Simulation summary

## surface of amorphous HfO2, initially bare, where 0.8 O per nm² are each replaced by 2 Cl, recoil ejection of Cl from the surface, 7.342 eV primary knock-on atom Cl, 0.44 Å deeper than the outermost atom, 2 Cl–Hf bonds to the slab, directed along the normal toward vacuum, 1.19 nm² cell, 0 K, one simulation
r2SCAN molecular dynamics results
remark: the fragment may still share charge with the slab where its flight was stopped; a learned potential made the glass
magnetisation integrated within the Cl's atomic spheres at t = 74.79 fs: 0.00 μB
magnetisation integrated within the Cl's atomic spheres at t = 89.89 fs: 0.16 μB

## initially bare cubic TaN(100), then modified (added Cl: 10.4 per nm²), recoil ejection of Cl from the surface, one trajectory with 5.141 eV imparted along the outward normal to the topmost atom, Cl, held to the surface by 1 Cl-Ta bond, 0.77 nm² surface cell at 0 K
r2SCAN molecular dynamics results
magnetisation integrated within the Cl's atomic spheres at t = 9.92 fs: 0.00 μB
magnetisation integrated within the Cl's atomic spheres at t = 21.26 fs: 0.00 μB
magnetisation integrated within the Cl's atomic spheres at t = 34.33 fs: 0.00 μB
magnetisation integrated within the Cl's atomic spheres at t = 49.64 fs: 0.11 μB
magnetisation integrated within the Cl's atomic spheres at t = 66.46 fs: 0.23 μB
magnetisation integrated within the Cl's atomic spheres at t = 88.92 fs: 0.34 μB